First-principles data

Crystal	Symmetry	System	Method	Density of states within about 0.4 eV of the Fermi energy [states/eV per atom]
MgScSe2	P-3m1	Cl_Se (next to 3 Mg and 3 Sc), on 1 of 18 sublattice sites	DFT-r2SCAN	0.390
MgRh4Zn2Ge	P4/mmm	-	DFT-r2SCAN	0.312